Simulation summary

H-terminated Si(110) (apart from the reaction site), gain peak (mostly the symmetric Ge-H stretch of GeH3 bonded to Si) in the infrared difference spectrum (after less before, reacting groups only, field normal to the surface, 20 cm-1 line width) of the step GeH4(g) → GeH3* + H* (at two bonded surface atoms (bare Si and bare Si)), simulation cell of 1.3 nm² by r2SCAN+rVV10 (remark: not checked against measurements; this method's intensities are noisy on Si and Ge, and weak ones by twofold or more; the product may have lower forms) -> ΔIIR gained per cell (equal-height single line) 43 km/mol
low-cristobalite SiO₂(101) (single-silanol coverage: 4.9 nm⁻²), gain peak (mostly the O-H stretch of weakly hydrogen-bonded OH bonded to Si; the higher in wavenumber of 2 such) in the infrared difference spectrum (after less before, reacting groups only, field normal to the surface, 20 cm-1 line width) of the step Hf-O-H* + HfCl4 → Hf-O-HfCl3* + HCl (earlier: HfCl4 binds at O-H and loses Cl as HCl, then H2O replaces the grafted group's Cl with OH, releasing HCl (three times)), simulation cell of 1.6 nm² by r2SCAN+rVV10 (remark: not checked against measurements; the product may have lower forms) -> ΔIIR gained per cell (equal-height single line) 140 km/mol